DFT results

Within HSE03, In1 Nb1 Sc1 (I4mm) is found to have a volume of 20.8 Å³ per atom.
Within DFT (r2SCAN), Bi1 Hf1 Zn1 (P4/nmm) (remark: without LO-TO splitting) is found to have a top optical phonon of 175 cm⁻¹.
Pb3Hf2O7 (I4/mmm) was studied in hybrid DFT (HSE06), where its volume equals 14.9 Å³ per atom.
Be1 S3 Te2 Zn4 (R3m) was studied in SevenNet-l3i5 (machine-learned potential) (remark: without LO-TO splitting), where its top optical phonon equals 424 cm⁻¹.